DFT results

| crystal | space group | case | method | remark | result |
|---|---|---|---|---|---|
| MFM capacitor at V = 0 (film: Pca21 Hf₀.₅Zr₀.₅O₂ (001), both electrodes: Zr (0001)) | - | abrupt monodomain MFM stack, ordered alloy of 8 cation layers, hcp Zr strained to the ferroelectric's lattice, P with respect to cubic fluorite | PBEsol on r2SCAN+rVV10 geometries | the same calculation in r2SCAN+rVV10 missed its lab check; the electrode is strained by up to 6.6%; an electrode reconstructed; includes any change in the interface's bonding | change in electron Schottky barrier height on polarization reversal (P away from minus toward the electrode) -0.58 eV |
| Mg/Nb co-doped tetragonal HfO₂ (P42/nmc) with 6.25% Mg and 12.5% Nb on the cation sites | - | σ = 0, single SQS configuration, Hf₂₆Nb₄Mg₂O₆₄ | r2SCAN+rVV10 | the tetragonal cell is distorted, and is tetragonal only on average | ECN of O 3.1; d_mean(O), bond length 2.104 Å |
| AlN in the sodium chloride structure with Zn occupying 4.17% of the cation positions and O occupying 4.17% of the anion positions | - | σ = 0, single SQS configuration, Al₄₆Zn₂N₄₆O₂ | DFT (PBEsol) | the same calculation in HSE06 missed its lab check | calculated energy gap (counting any defect levels) 4.3 eV |
| RuO2 | P42/mnm | B trapped at a vacancy of Ru, B next to 3 O, including the vacancy's formation, B taken from α-rhombohedral B, removed Ru referred to the pure element | RPBE on rescaled r2SCAN geometries | not checked against measurements; run without spin, though r2SCAN would give the crystal moments | E_sol (no ZPE) -1.59 eV |